Simulation summary

the reaction Cu(CH3CH(CH2)CH3)* → Cu* + CH3CH(CH2)CH3* on Al-terminated θ-CuAl2(001) by rev-vdW-DF2 → breaking Cu-C bond distance at the TS 3.50 Å, magnitude of the TS imaginary frequency with the slab atoms held fixed 16 cm^-1, q_ads(TS), net Bader charge -1.50 e, change in forward activation energy on including zero-point energy -0.01 eV